Calculated properties

Formula	Case	Theory	Remark	Ground-state IAO charge of Hf [e]
m-phase HfO2(001) on an amorphous SiO2 layer	Hf atom (bonded to 5 O at 1.97 to 2.20 Å; 2.0 Å from the defect's centre; 1.8 Å into the monoclinic HfO2 from the interface) at an O vacancy (charge -2; 3.5 Å into the monoclinic HfO2 from the interface) in a stack	DFT-HSE06	one small model of the interface	1.03